Simulation summary

| Crystal | Case | Functional | Remark | Result |
|---|---|---|---|---|
| the reaction Ru(CH3C(O)CHC(CH2)O)(acac)(CO)2* → Ru(acac)(CO)2* + CH3C(O)CHC(CH2)O* on Ru(0001) | acac: acetylacetonate | harmonic transition-state theory on RPBE//rev-vdW-DF2 | a ligand is bound by another atom than usual; the barrier may be far too high, as the top wasn't joined to the reactant; no saddle, as the path falls straight to the products | log10 of the backward rate constant in s⁻¹ (300 °C, per site at unit coverages) 4.1 |
| reaction IrO(EtCp)* → Ir(EtCp)* + O* on Ir(100) | - | harmonic transition-state theory on r²SCAN+rVV10//rev-vdW-DF2 | the same calculation in rev-vdW-DF2 missed its lab check on barriers | log10 of the backward rate constant in s⁻¹ (300 °C, per site at unit coverages) 3.2 |
| reaction Al(hfac)Cl2* → AlCl2* + hfac* on Al/Cu-terminated θ-CuAl2(101) | hfac: hexafluoroacetylacetonate | harmonic transition-state theory on RPBE//rev-vdW-DF2 | the surface itself rearranges; DFT didn't follow the whole path | log10 of the backward rate constant in s⁻¹ (300 °C, per site at unit coverages) 10.0 |
| the reaction SiH3CH3* → CH3* + SiH3* on Si-terminated CoSi2(111) precovered with 16.1 Si per nm² | 1.12 nm² cell | harmonic transition-state theory on RPBE//rev-vdW-DF2 | - | log10 of the backward rate constant in s⁻¹ (300 °C, per site at unit coverages) -10.6; log10 of the reaction probability per collision from the gas (300 °C) -20.1 |
| the reaction Al(CH3)3* + NiCl2* → Al(CH3)3Cl* + NiCl* on Al-terminated NiAl(100) | - | harmonic transition-state theory on RPBE//rev-vdW-DF2 | a bond is so stretched that an adsorbate may be little more than its pieces; only an estimate, as no saddle converged; further bonds break past the saddle | log10 of the backward rate constant in s⁻¹ (300 °C, per site at unit coverages) 11.8 |
| reaction Rh(EtCp)(cod)* → Rh(cod)* + (EtCp)* on Rh(100) | cod: 1,5-cyclooctadiene | harmonic transition-state theory on optB88-vdW//rev-vdW-DF2 | the same calculation in rev-vdW-DF2 missed its lab check on barriers; only an estimate, as no saddle converged | log10 of the backward rate constant in s⁻¹ (300 °C, per site at unit coverages) -13.3; log10 of the reaction probability per collision from the gas (300 °C) 0.0 |
| the reaction SiH3CH2CHCH2* → CH2CHCH2* + SiH3* on Ni/Si-terminated NiSi(010) (axes b < a < c) | - | harmonic transition-state theory on r²SCAN+rVV10//rev-vdW-DF2 | the same calculation in rev-vdW-DF2 missed its lab check on barriers; a pose with a barely broken bond is lower; a much lower path may exist | log10 of the backward rate constant in s⁻¹ (300 °C, per site at unit coverages) 1.1 |
| H-transfer step from adsorbed CH2CCH2 to the Co(0001) surface, CH2CCH2* → CH2CCH* + H* | - | harmonic transition-state theory on r²SCAN+rVV10//rev-vdW-DF2 | the same calculation in rev-vdW-DF2 missed its lab check on barriers; the saddle is mainly another motion than the bond's breaking | log10 of the backward rate constant in s⁻¹ (300 °C, per site at unit coverages) 4.0; log10 of the reaction probability per collision from the gas (300 °C) 0.0 |